Calculated properties

gallium arsenide, Va_{Ga}-Sn_{Ga}, charge -1, spin 1/2, about C1 symmetry, nucleus: As with 4 Ga at 2.45 to 2.48 Å, 4.09 Å from the atom with the most spin / PBEsol on HSE06 geometries (remark: probably depends on the cell's size; sensitive to the k-mesh; the isotropic part lacks core polarization; in a test radical the isotropic part was over 25% off the all-electron value) / ⁷⁵As isotropic hyperfine coupling constant a_iso: 14.1 MHz / ⁷⁵As anisotropic hyperfine constant b (A∥ = a + 2b): 15.8 MHz